Computed values

Ge4Se3S (P-1), Al on Ge's site, an ordered alloy, on the 2i site with 1 S + 2 Se neighbours at a mean 2.53 Å by HSE06 hybrid DFT -> d_NN(Al–S) at q = +1 2.27 angstrom, displacement of Al from the lattice site in charge state +1 0.73 angstrom, d_NN(Al–S) at q = 0 2.33 angstrom, displacement of Al from the lattice site in charge state 0 0.23 angstrom, d_NN(Al–S) at q = -1 2.38 angstrom, displacement of Al from the lattice site in charge state -1 0.11 angstrom
(0001) graphite surface, one impact of a neutral 14 eV Ar atom, θ_i = 60° from the normal, impact parameters b_1 = 1.79 Å and b_2 = 1.37 Å (both top-layer C), T_s = 0 K by PBEsol molecular dynamics (remark: not checked against measurements; one trajectory, not a mean) -> reflected Ar kinetic energy 9.62 eV, scattered Ar energy normalized to its incident energy 68.7 %
gas-phase reaction [LiI]2 → 2 LiI by a collision-limit estimate on CCSD(T)//PBE0-D3(BJ) (remark: not checked against measurements) -> log10 of the upper-bound first-order rate constant (s⁻¹) in the high-pressure limit at 200 °C -4.5, log10 of the upper-bound first-order rate constant (s⁻¹) in the high-pressure limit at 300 °C -0.9, log10 of the upper-bound first-order rate constant (s⁻¹) in the high-pressure limit at 400 °C 1.6
clean GaN (10-10) facet, reaction Sc (adatom) + Ga (top layer) → Sc (top layer) + Ga (adatom) (an adatom's exchange into the top layer), surface supercell of 1.32 nm² by HSE06-D3(BJ)//r2SCAN+rVV10 (remark: not checked against measurements) -> net energy change on reaction, ΔE -1.71 eV, ΔE to the best-site product found -1.75 eV